At the r2SCAN+rVV10 level, Ti-doped polar orthorhombic ZrO₂ (Pca2₁) with Ti on 6.25% of cation sites (ε = -1% (biaxial), (111) film, Zr₃₀Ti₂O₆₄ SQS supercell, uniform P reversal, spacer and polar layers trading places) (remark: this method missed its lab check; real films switch at far lower fields) shows an intrinsic switching field from the maximum slope of the energy path, forward of 9.5 MV/cm and an Ec (intrinsic, max. path slope, backward) of 9.5 MV/cm.
According to PBEsol, polar orthorhombic (Pca21) Hf₀.₅Zr₀.₅O₂ with Mg on 3.12% of the cation sites and compensating vacancies on 1.56% of the O sites (uniform cation-plane-crossing switching path through Pbcm (oxygen crosses), (001) film, ε_biax = -3%, one quasirandom Zr₁₆Hf₁₅MgO₆₃ cell) (remark: the same calculation in r2SCAN+rVV10 missed its lab check; real films switch at far lower fields) has an intrinsic switching field from the maximum slope of the energy path, forward of 17.6 MV/cm and an Ec (intrinsic, max. path slope, backward) of 18.0 MV/cm.
At the LDA level, o-HfO₂ (Pca2₁, polar) ((111) film, biaxial strain ε = +1%, uniform switching, tetragonal pathway) (remark: the same calculation in r2SCAN+rVV10 missed its lab check; real films switch at far lower fields) shows an intrinsic switching field from the maximum slope of the energy path, forward of 18.6 MV/cm and an Ec (intrinsic, max. path slope, backward) of 18.6 MV/cm.
At the r2SCAN+rVV10 level, wurtzite-type ZnO with magnesium substituted on 50% of the cation sites ((0001) film with εxx = εyy = +1% in the film plane, one Zn₂₄Mg₂₄O₄₈ SQS supercell, all dipoles reversed together via the layered hexagonal structure) (remark: this method missed its lab check; real films switch at far lower fields) shows an intrinsic switching field from the maximum slope of the energy path, forward of 16.1 MV/cm and an Ec (intrinsic, max. path slope, backward) of 16.1 MV/cm.